Calculated properties

| formula | case | functional | remark | result |
|---|---|---|---|---|
| SiOCH, modeled as methylated amorphous SiO$_2$ with 2.8 Si-CH$_3$ and 1.4 OH per nm² | reaction Co(CO)3(NO) → Co(CO)2(NO)* + CO at a full inhibitor layer of (dimethylamino)trimethylsilane (bound by SiMe3(NMe2) + H* → SiC3H9* + C2H7N; 0.7 per nm²), 1.45 nm² of surface per supercell | rev-vdW-DF2//r2SCAN+rVV10 | not checked against measurements; one patch of a glass that a learned potential made; the slab may have a lower form | reaction energy before product desorption, relative to the separated reactants 1.01 eV; energy of the separated products relative to the separated reactants 1.15 eV |
| bare copper(111) | reaction [C8H17O3P]H* + Hf(NMe2)4 → [C8H17O3P]Hf(NMe2)3* + HNMe2 (Hf(NMe2)4 = tetrakis(dimethylamido)hafnium) at a full inhibitor layer of octylphosphonic acid (bound by OctPO3H2 → PC8H18O3* + ½ H2; 5.4 per nm²), 1.48 nm² of surface per supercell | optB88-vdW//r2SCAN+rVV10 | not checked against measurements; from a constrained structure, not a true saddle | apparent barrier (transition state vs. separated reactants) 9.09 eV; surface reaction barrier starting from the adsorbed state 9.84 eV |
| aminated monoclinic HfO2(001), with 3.8 bridging NH2 and 3.8 bridging OH per nm² | reaction Mo(CO)6 → MoC6O6* (in which its C bonds to the surface's O), 1.06 nm² cell | r2SCAN+rVV10 | the slab has a lower form | partial charge of the reacting C atom at the transition state from Bader analysis 0.99 e |
| bare ruthenium(0001) | reaction [C7H8N]* + Ru(tmm)(CO)3 → [C7H8N]Ru(tmm)(CO)2* + CO (Ru(tmm)(CO)3 = tricarbonyl(trimethylenemethane)ruthenium) at a full inhibitor layer of p-toluidine (bound by toluidine → C7H8N* + ½ H2; 1.9 per nm²), 1.57 nm² of surface per supercell | optB88-vdW//r2SCAN+rVV10 | not checked against measurements; an unconfirmed saddle | apparent barrier (transition state vs. separated reactants) 0.83 eV; surface reaction barrier starting from the adsorbed state 1.46 eV |
| bare W(110) | H2 adsorbed on a full inhibitor layer of diethyl sulfide (bound by Et2S → C2H5S* + C2H5*; 2.7 per nm²), 1.48 nm² cell | RPBE//r2SCAN+rVV10 | r2SCAN+rVV10 missed its lab check on layers' densities and losses; the reference surface relaxed to a lower form | molecular adsorption energy, E(surface + molecule) − E(surface) − E(molecule) 0.01 eV |
| clean TiN(100) | reaction [C6H6N]* + W(CO)6 → [C6H6N]W(CO)5* + CO at a full inhibitor layer of aniline (bound by aniline → C6H6N* + ½ H2; 4.5 per nm²), at a gas pressure of 10 Pa, in a 1.78 nm² simulation cell | transition-state theory on optB88-vdW//r2SCAN+rVV10 | not checked against measurements; from a constrained structure, not a true saddle; its electronic state is in doubt; with estimated vibrations | lg(k/s⁻¹) for the reaction starting from the adsorbed state, 250 °C -42.0 |